DFT results

* freestanding (110)-oriented monoclinic HfO2 (P21/c) thin film with a thickness of 8 cation layers, after adsorption of 1 H2O per 38 Å² on each of the two surfaces: r2SCAN+rVV10 (remark: the same calculation in HSE06 missed its lab check; sensitive to the arrangement of H; the k-mesh can miss a band edge) ionization energy from the bulk VBM averaged over both surfaces 6.92 eV
* unsupported 6-cation-layer ZrO2 (110) slab cleaved from the tetragonal P42/nmc phase, -1.5% biaxially strained bare slab, indexed to a 3.6 × 3.6 × 5.2 Å cell: HSE06 on r2SCAN+rVV10 geometries (remark: this method missed its lab check; it may have no barrier to the lower form; only metastable; the k-mesh can miss a band edge) ionization energy from the bulk VBM averaged over both surfaces 8.96 eV
* a free-standing (111) film of 5 cation layers cut from polar orthorhombic (Pca21) Hf0.5Zr0.5O2, polar axis c, Hf and Zr in alternate planes, with 2 H2O taken up on each face per 45 Å² cell: one-shot HSE06 on r2SCAN+rVV10 orbitals and geometries (remark: this method missed its lab check; sensitive to the arrangement of H; the k-mesh can miss a band edge) ionisation energy I from bulk Ev at the surface with positive bound charge 7.24 eV, depth of the bulk valence band maximum below the vacuum level of the negative polar face 8.67 eV